Calculated properties

Calculations on rhombohedral K4ZnAsP (R3m, no. 160) with r²SCAN yield an enthalpy of mixing ΔH_mix from the R-3m end members K4ZnAs2 and K4ZnP2 of 0.792 meV/atom.